Simulation summary

We ran r2SCAN+rVV10 on germanium monoxide (GeO) (P4/nmm) and found that its electron effective mass is 0.31 m0.